h-boron nitride (P63/mmc, #194), Mg–C defect pair (Mg(B)–C(B)), at the measured lattice, charge +1, spin 1/2, about C1 symmetry, nucleus: B with 3 N at 1.43 to 1.46 Å, 1.43 Å from the atom with the most spin by r2SCAN on HSE06 geometries → ¹¹B nuclear quadrupole coupling eQV_zz/h 3.65 MHz, N↑ − N↓ in the atom's Voronoi cell 0.005 electrons